Au2Pd3 in C2/m / r²SCAN (remark: the magnetic order is undecided) / largest atom-resolved magnetic moment: 0.12 Bohr magnetons / μ_0M: 0.05 T / abs(P(E_F)): 40 % / E(lowest non-FM order) − E(FM): 1 meV per magnetic atom
Mn2OsC6N6 in P-31m / r²SCAN / largest atom-resolved magnetic moment: 4.23 Bohr magnetons / μ_0M: 0.00 T / E(lowest non-FM order) − E(FM): -12 meV per magnetic atom
Ti7Fe9O24 in P1 / r2SCAN+U (remark: the magnetic order is undecided) / largest atom-resolved magnetic moment: 3.93 Bohr magnetons / μ_0M: 0.77 T / E(lowest non-FM order) − E(FM): -32 meV per magnetic atom
Co4LaCaGe4 in P4/mmm / r²SCAN / largest atom-resolved magnetic moment: 1.02 Bohr magnetons / μ_0M: 0.00 T / abs(P(E_F)): 0.00 % / E(lowest non-FM order) − E(FM): -33 meV per magnetic atom
TcSc8Si7O28 in Cm / r2SCAN0 (remark: the magnetic order is undecided) / largest atom-resolved magnetic moment: 0.51 Bohr magnetons / μ_0M: 0.02 T
FeCo5 in P-3m1 / revTPSS / largest atom-resolved magnetic moment: 2.71 Bohr magnetons / μ_0M: 2.10 T / abs(P(E_F)): 72 % / E(lowest non-FM order) − E(FM): 197 meV per magnetic atom
VIn2Te4 in P-3m1 / r2SCAN+rVV10 (remark: the magnetic order is undecided) / largest atom-resolved magnetic moment: 2.60 Bohr magnetons / μ_0M: 0.00 T / E(lowest non-FM order) − E(FM): -1 meV per magnetic atom
NiGa2O4 in Imma / HSE06 / largest atom-resolved magnetic moment: 1.70 Bohr magnetons / μ_0M: 0.00 T / E(lowest non-FM order) − E(FM): -5 meV per magnetic atom